Relaxed structures from a DFT study of a Ge vacancy near the interface of HfO2/SiO2 on Si0.75Ge0.25(001) strained to Si

They can include metastable forms and reference structures, such as a clean host or a free molecule. Learned potentials proposed many of the starting structures, and made any amorphous part.

A periodic cell (Ge43H8Hf66O260Si200, charge -1, net moment 1 μB), relaxed in HSE06:
577
Lattice="10.8885 10.8885 0 -10.8885 10.8885 0 1.0626 -0.3853 38.1647" pbc="T T T"
Si -9.348 12.403 0.131
O -7.993 13.316 0.098
O 2.815 13.673 0.112
O -2.602 18.98 0.15
O -2.642 8.123 0.172
Si -1.455 9.227 0.242
O -8.937 10.839 0.151
Si 1.966 6.988 0.311
Si 4.049 9.326 0.304
Si -6.916 14.548 0.26
Si 3.995 14.799 0.259
Si -1.446 20.123 0.265
Si -3.833 7.041 0.438
Si 1.591 12.628 0.35
Si -3.702 17.826 0.424
Si 2.064 18.264 0.433
Si -1.73 3.511 0.521
Si -3.401 12.63 0.51
Si 7.47 12.681 0.517
Si -1.768 14.398 0.514
Si -8.022 9.633 0.944
Si 0.217 8.082 1.517
Ge -5.59 8.351 1.49
Ge 2.816 10.911 1.544
Si 3.006 5.369 1.621
Si -5.212 13.595 1.648
Si 5.638 13.665 1.627
Si 3.025 16.491 1.648
Si 0.141 18.935 1.595
Ge 0.118 2.565 1.711
Ge -2.639 5.373 1.701
Ge 5.561 8.115 1.656
Si -2.415 10.882 1.676
Si 8.45 10.897 1.659
Ge 0.053 13.616 1.792
Ge -2.622 16.209 1.751
H -7.313 11.336 2.178
Ge -3.955 9.514 2.926
Si 4.282 12.229 2.937
Ge 1.515 4.083 2.983
Si -1.112 6.724 2.954
Si 1.498 9.48 2.965
Ge 6.983 9.552 2.997
Ge 1.551 15.108 2.982
Si -1.148 17.583 3.006
Si 1.592 20.217 2.969
Si -3.96 4.047 3.144
Si 4.29 6.7 3.084
Si -6.48 6.789 3.1
Si -6.492 12.231 3.057
Si -1.113 1.198 3.171
Si -1.139 12.135 3.182
Si -3.999 14.926 3.155
Ge -2.518 8.11 4.323
Si 2.889 8.132 4.346
Ge 2.914 13.598 4.343
Si -2.526 2.647 4.411
Si 0.171 5.418 4.408
Si -7.955 8.063 4.418
Si -10.55 10.758 4.408
Si -5.229 10.844 4.439
Si 5.586 10.887 4.38
Si -2.556 13.55 4.442
Ge -7.957 13.566 4.378
Ge -2.509 18.993 4.373
Si -5.232 5.419 4.52
Si 0.244 10.796 4.475
Si -5.263 16.311 4.523
Si 0.179 16.336 4.464
Si 1.543 6.779 5.722
Si 6.981 12.198 5.738
Si -1.1 20.35 5.735
Si -1.166 4.031 5.781
Si 4.248 4.054 5.797
Si -3.847 6.776 5.825
Si -6.613 9.475 5.784
Si -1.166 9.46 5.757
Si 4.261 9.488 5.755
Si -9.299 12.186 5.801
Si -3.896 12.196 5.788
Si 1.58 12.216 5.793
Si -1.169 14.925 5.796
Si 4.263 14.938 5.778
Si -3.874 17.67 5.838
Si 1.568 17.652 5.789
Ge 0.168 8.085 7.148
Ge 8.381 10.829 7.103
Ge 5.613 13.545 7.135
Si 0.209 2.671 7.152
Si -2.485 5.417 7.172
Ge 2.89 5.435 7.158
Si -5.232 8.134 7.175
Si 5.636 8.151 7.169
Ge -2.518 10.831 7.156
Si -7.924 10.869 7.174
Si 2.95 10.878 7.155
Ge -5.281 13.554 7.152
Si 0.202 13.564 7.168
Si -2.496 16.309 7.178
Ge 2.907 16.284 7.182
Ge 0.184 18.977 7.173
Si -1.155 1.315 8.513
Ge -3.9 4.066 8.536
Si 1.534 4.051 8.542
Si -6.573 6.757 8.544
Si 4.302 6.773 8.54
Ge -9.326 9.516 8.547
Ge 1.553 9.511 8.526
Si 7.015 9.489 8.54
Si -1.146 12.201 8.536
Ge -3.902 14.959 8.549
Si -1.168 6.743 8.594
Si -3.884 9.48 8.566
Si -6.602 12.206 8.589
Si 4.291 12.198 8.575
Si 1.539 14.924 8.562
Si -1.172 17.636 8.596
Si 2.941 2.746 9.898
Si 0.204 5.397 9.947
Si 5.617 5.426 9.943
Si -2.529 8.13 9.943
Si 8.354 8.137 9.935
Si 0.148 10.834 9.915
Si 11.029 10.844 9.908
Si -5.199 10.866 9.935
Si 5.695 10.864 9.923
Ge -2.532 13.536 9.95
Ge 8.356 13.535 9.941
Si 2.947 13.615 9.904
Si 0.204 16.284 9.948
Si 5.626 16.303 9.947
Ge -7.925 8.121 9.952
Ge 2.954 8.13 9.951
Si 1.545 1.349 11.125
Si 1.555 12.222 11.133
Si -1.192 4.064 11.277
Si -3.909 6.78 11.278
Si 1.557 6.76 11.325
Si 6.975 6.787 11.274
Si -6.518 9.51 11.283
Si 4.375 9.51 11.277
Si 9.688 9.499 11.344
Si -1.188 14.953 11.28
Si 1.558 17.647 11.324
Si 4.299 4.069 11.354
Si -1.197 9.493 11.351
Si -3.891 12.183 11.397
Si 6.998 12.183 11.391
Si 4.303 14.948 11.354
Ge 0.166 2.612 12.54
Ge -7.936 10.949 12.5
Ge 2.963 10.941 12.509
Ge 0.17 13.495 12.537
Ge -2.563 5.429 12.685
Si 2.974 5.494 12.704
Ge -5.205 8.145 12.743
Si 0.204 8.133 12.681
Ge 5.682 8.145 12.744
Ge -2.563 16.322 12.678
Si 2.975 16.378 12.699
Si 0.202 19.025 12.672
Si -2.552 10.818 12.798
Si 8.334 10.819 12.795
Si -5.233 13.578 12.757
Si 5.659 13.574 12.76
Ge 1.558 4.033 13.877
Si 1.642 9.545 13.875
Si -9.252 9.552 13.869
Ge 1.561 14.917 13.874
Si -1.156 6.805 14.069
Si -6.609 12.181 14.066
Si -1.121 12.161 14.061
Si 4.286 12.177 14.071
Si 9.763 12.163 14.06
Si -3.911 14.954 14.146
Si -1.155 17.696 14.061
Si 4.232 6.875 14.186
Si 6.976 14.951 14.154
Si 4.23 17.764 14.18
Ge -3.857 9.477 14.342
Ge 7.032 9.477 14.34
Si 2.633 2.463 15.226
Si 0.014 5.167 15.218
Si 2.637 13.35 15.225
Si 0.017 16.057 15.21
Si 0.545 0.14 15.291
Si -2.188 2.927 15.312
Si -7.636 8.736 15.343
Si 0.55 11.026 15.292
Si -2.185 13.82 15.303
Si -5.049 5.725 15.443
Si 5.844 5.722 15.442
Si 3.257 8.734 15.352
Si -5.837 10.381 15.381
Si 5.056 10.379 15.389
Si -2.639 7.789 15.625
Si 8.252 7.789 15.62
O 1.56 1.341 15.732
O 1.564 12.228 15.733
O -1.084 4.058 15.784
O -1.083 14.952 15.777
O -3.822 6.704 15.894
O 7.07 6.704 15.891
H 0.774 5.772 16.331
H 0.776 16.665 16.323
O 3.056 3.263 16.575
O 3.058 14.151 16.573
O 0.31 10.215 16.704
O -2.726 13.066 16.65
O 8.167 13.056 16.66
O 0.306 21.106 16.702
O 2.488 8.628 16.833
H -5.596 10.805 16.791
H 5.302 10.802 16.798
O 2.483 19.519 16.824
O 5.127 5.365 16.864
O 5.113 16.266 16.864
O -1.988 8.042 17.119
O -1.984 18.929 17.114
Si 1.285 9.339 17.678
Si 1.283 20.23 17.673
Si 2.591 3.357 18.116
Si -3.021 13.585 18.149
Si 2.592 14.241 18.114
O -4.409 14.411 18.073
O 6.486 14.431 18.051
O 1.074 3.964 18.24
O -0.848 5.893 18.171
Si 7.864 13.59 18.152
O 1.075 14.85 18.238
O -0.842 16.781 18.169
Si 5.318 4.625 18.274
Si 5.314 15.518 18.269
Si -1.095 7.481 18.358
O 0.338 8.227 18.372
Si -1.093 18.369 18.354
O 0.338 19.118 18.372
O -1.658 3.451 18.64
O -1.657 14.341 18.635
O -8.22 12.773 18.748
O 2.667 12.768 18.745
O 3.83 4.19 18.782
Si -0.383 4.47 18.806
O -8.931 10.245 18.836
O 1.956 10.242 18.843
O 3.83 15.073 18.781
Si -0.38 15.358 18.805
O -3.407 12.362 19.106
O 7.452 12.385 19.124
O -4.958 5.556 19.448
O 5.941 5.556 19.446
Si -8.836 11.625 19.68
Si 2.053 11.625 19.683
O -1.863 7.741 19.791
O -1.867 18.623 19.786
O 0.549 1.246 20.047
O -4.228 10.069 20.134
O 6.653 10.074 20.139
O 0.55 12.135 20.05
O -0.175 4.704 20.379
Si -3.36 11.428 20.406
Si 7.519 11.434 20.411
O -0.173 15.59 20.379
O -1.772 11.135 20.631
O 9.11 11.14 20.611
Si -4.522 5.184 20.963
O -7.979 11.456 21.032
O 2.912 11.46 21.034
Si -4.512 16.075 20.963
Si -0.512 1.023 21.216
O -3.08 4.534 21.248
Si -0.505 11.914 21.225
O -3.072 15.423 21.252
Si -1.696 7.984 21.386
Si -1.691 18.871 21.379
Hf -4.902 8.793 21.455
Hf 5.991 8.796 21.464
O -5.62 15.057 21.599
O 5.264 15.051 21.603
O -4.529 6.657 21.66
O 6.371 6.661 21.659
O 3.236 5.769 21.834
O -0.543 8.947 21.79
O -3.835 12.106 21.783
O 7.057 12.099 21.799
O 3.24 16.653 21.84
O -0.531 19.832 21.766
Hf -1.19 4.46 21.985
O 4.143 8.236 22.027
Hf -1.18 15.351 21.99
O -0.868 2.409 22.056
O -6.747 8.234 22.052
O -0.858 13.3 22.064
O -1.581 6.571 22.23
O -3.048 8.552 22.195
O 7.852 8.554 22.196
O -1.572 17.461 22.23
O 2.842 3.157 22.332
O 1.55 7.716 22.317
O 2.841 14.041 22.338
O 1.547 18.593 22.321
Si 3.877 4.378 22.356
Si 3.875 15.262 22.364
O 0.139 0.278 22.499
Si 3.011 7.201 22.531
O 0.156 11.172 22.506
Si 3.007 18.081 22.543
O -5.481 10.262 22.73
O 5.411 10.26 22.745
Hf -7.766 11.93 22.939
Hf 3.126 11.933 22.94
O 0.375 4.813 23.304
Hf 0.694 9.245 23.298
O 0.382 15.696 23.319
Hf 0.688 20.128 23.293
O -8.307 9.962 23.445
Hf -3.325 6.636 23.483
O 2.593 9.965 23.453
Hf -3.313 17.531 23.483
Hf -4.319 11.747 23.673
Hf 6.57 11.744 23.69
O -6.004 12.837 23.72
O 4.882 12.832 23.737
O 1.569 1.829 23.875
O 1.581 12.717 23.896
O 3.832 4.61 24.01
O -4.435 5.016 23.989
O 3.829 15.493 24.019
O -4.424 15.91 23.984
Hf -0.465 1.551 24.11
O -2.048 4.874 24.108
Hf -0.455 12.442 24.122
O -2.04 15.762 24.111
O 3.347 7.224 24.203
O -5.019 7.616 24.205
O 5.875 7.62 24.196
O -2.487 12.879 24.16
O 8.393 12.883 24.163
O 3.341 18.104 24.214
Hf 1.83 3.84 24.33
Hf -6.452 9.2 24.28
Hf 4.439 9.205 24.296
Hf 1.834 14.727 24.352
O 0.565 7.842 24.826
O 0.566 18.725 24.827
Hf -0.473 6.046 24.882
O -2.17 7.454 24.93
O -0.249 10.624 24.905
O 10.623 10.618 24.892
Hf -0.47 16.931 24.898
O -2.168 18.336 24.945
O -4.68 10.17 25.045
Hf 5.034 5.931 25.146
O 6.211 10.167 25.066
O -7.191 11.239 25.207
O 3.704 11.232 25.236
Hf -3.397 14.506 25.171
Hf 7.487 14.508 25.177
Hf 5.028 16.817 25.159
O 0.104 3.077 25.411
O 0.113 13.961 25.434
O 1.367 5.497 25.608
O 1.37 16.384 25.626
O -4.323 12.58 25.675
O 6.565 12.579 25.691
Hf -6.361 13.097 25.851
Hf 4.528 13.088 25.873
O 2.703 3.018 26.043
O 2.707 13.91 26.072
O -5.31 14.91 26.084
O 5.574 14.909 26.1
Hf 2.148 7.327 26.173
O -7.193 8.793 26.181
O 3.703 8.783 26.191
Hf 2.148 18.217 26.184
O -4.198 6.283 26.481
O 6.688 6.291 26.488
O 3.747 6.036 26.664
O -2.288 9.792 26.676
O 8.601 9.776 26.685
O 3.749 16.932 26.686
O -1.109 6.018 26.756
O -1.102 16.907 26.775
Hf -2.591 7.598 26.929
Hf 8.298 7.593 26.947
Hf 10.518 10.446 26.948
Hf -4.073 10.67 26.903
Hf 6.821 10.659 26.927
O 1.44 0.789 26.995
O 1.281 9.136 27.036
Hf -0.367 10.438 26.959
O 1.456 11.675 27.033
O 1.266 20.023 27.033
O -2.911 3.773 27.069
Hf -7.885 10.493 27.053
Hf 3.015 10.481 27.079
O -2.908 14.661 27.063
O -0.977 1.474 27.196
O -0.957 12.357 27.213
Hf 0.926 2.729 27.316
Hf 0.941 13.614 27.344
O -6.207 11.807 27.486
O 4.685 11.804 27.515
O -4.394 8.84 27.69
O 6.499 8.841 27.733
Hf -4.386 4.936 28.056
Hf -4.378 15.831 28.053
O 1.937 6.913 28.224
O -0.914 7.962 28.166
O 1.941 17.815 28.243
O -0.924 18.834 28.198
O -0.509 3.939 28.345
O 7.254 12.048 28.348
O -3.632 12.06 28.324
O -0.508 14.822 28.366
O 2.24 3.797 28.468
Hf -2.018 13.406 28.538
Hf 8.867 13.41 28.539
O 2.233 14.705 28.506
Hf 3.378 5.479 28.649
O -5.979 14.601 28.619
O 4.9 14.594 28.638
O -2.87 6.203 28.689
Hf 3.373 16.381 28.686
O -2.868 17.078 28.707
Hf -0.938 5.881 28.901
Hf -0.934 16.763 28.925
O -5.666 6.419 29.007
O 5.212 6.417 29.005
O 2.772 9.731 29.042
O -8.144 9.762 29.019
O -0.264 10.346 29.036
O 10.605 10.348 29.023
Hf 0.832 8.527 29.14
Hf 0.814 19.418 29.149
Hf -5.287 12.806 29.352
Hf 5.587 12.796 29.37
O 0.898 1.89 29.485
Hf -5.108 8.357 29.518
O 0.927 12.784 29.531
Hf 5.765 8.349 29.563
O -3.588 14.378 29.567
O 7.289 14.376 29.565
O -5.471 10.524 29.774
O 5.403 10.503 29.818
O -7.158 12.439 30.023
O 3.727 12.422 30.072
O 0.169 6.96 30.266
O 0.176 17.836 30.285
Hf 2.33 2.983 30.353
O -1.621 12.779 30.423
O 9.261 12.79 30.428
Hf 2.357 13.89 30.395
O 2.874 5.116 30.526
O 7.378 8.213 30.541
O -3.494 8.253 30.5
Hf -7.269 10.418 30.638
O 2.909 16.012 30.573
Hf 3.611 10.383 30.692
Hf 0.008 11.394 30.745
Hf 10.874 11.395 30.734
O -1.361 4.693 30.868
O -1.332 15.559 30.933
O -6.484 8.52 30.99
O 0.903 9.376 31.048
O 4.41 8.496 31.065
O 0.859 20.267 31.051
O -5.04 13.417 31.393
O 5.84 13.421 31.409
Hf -2.955 14.15 31.562
Hf 7.916 14.154 31.563
O 1.936 0.897 31.694
O 1.027 3.705 31.806
O 1.948 11.749 31.769
O 1.071 14.594 31.857
Si -0.335 4.532 32.093
Si -3.175 8.436 32.069
Si 7.718 8.417 32.105
O 3.49 3.405 32.213
O -3.829 4.953 32.232
Si -0.297 15.402 32.155
O -3.814 15.83 32.241
O -1.723 7.869 32.343
Hf 0.267 7.894 32.315
O 3.501 14.294 32.264
Hf 0.278 18.771 32.331
O 2.39 7.227 32.422
O -3.428 9.978 32.449
O -1.011 11 32.429
O 9.874 11.018 32.437
O 2.401 18.122 32.397
O -1.712 18.746 32.367
O 7.472 9.965 32.463
Hf 2.487 5.2 32.606
Si -6.069 13.514 32.66
Si 4.829 13.506 32.691
Hf 2.535 16.108 32.686
O 0.334 5.833 32.759
O -7.701 9.881 32.767
O -3.077 12.609 32.782
O 7.793 12.604 32.774
O 0.366 16.711 32.82
O -4.396 7.62 32.863
O 6.515 7.607 32.928
O 3.217 9.851 32.864
Hf -6.812 8.007 33.039
O -6.648 12.025 32.992
O 4.256 12.018 33.038
O 4.741 5.97 33.108
Hf 4.049 7.956 33.138
Si -2.481 11.15 33.075
Si 8.401 11.154 33.081
Si -8.164 11.398 33.088
O 4.721 16.881 33.078
O -1.198 3.642 33.18
Si -4.523 5.975 33.234
Si 2.749 11.373 33.156
O -1.121 14.481 33.244
Si 6.388 5.957 33.258
O -5.47 14.204 34.007
O 5.43 14.215 34.027
O 0.273 8.727 34.109
O 0.299 19.597 34.13
O 1.865 0.836 34.37
O 1.923 11.669 34.471
O 2.436 5.205 34.557
O -3.742 5.896 34.653
O -2.628 10.944 34.69
O 8.239 10.964 34.698
O 2.567 16.249 34.651
O -3.681 16.737 34.66
Si -0.966 3.472 34.846
Si -0.908 14.302 34.905
O 3.452 18.725 34.898
O 3.399 7.607 34.984
O 0.581 2.964 35.098
O 0.63 13.774 35.227
O 3.454 2.527 35.423
O -1.326 4.929 35.414
O -1.659 7.478 35.408
O -2.091 13.357 35.421
O 8.769 13.394 35.383
O -1.583 18.313 35.436
Si 1.893 2.025 35.485
Si -0.159 8.13 35.54
O 3.474 13.433 35.486
Si -5.807 13.637 35.521
O -1.255 15.771 35.456
Si -2.455 6.089 35.64
Si 2.419 6.441 35.597
O -4.704 12.424 35.614
Si 1.954 12.837 35.605
Si 5.101 13.691 35.556
Si -2.391 16.929 35.643
Si 2.574 17.549 35.624
Si -0.105 19.019 35.578
Si -3.095 12.104 35.713
Si 7.791 12.133 35.719
O 6.181 12.462 35.674
O 0.908 6.959 35.851
O 1.026 17.921 35.936
O -0.096 9.165 36.812
O -5.524 14.553 36.835
O 5.412 14.676 36.81
O -0.097 20.074 36.835
O 1.711 1.398 36.939
O 2.802 5.839 37.054
O -3.082 6.01 37.122
O 1.867 12.135 37.054
O -3.037 16.84 37.123
O 3.206 17.248 37.077
H 5.757 9.491 37.247
O -2.805 11.64 37.217
O 8.118 11.671 37.215
H -0.233 3.523 37.33
H -0.221 14.458 37.358
O 4.003 7.83 38.019
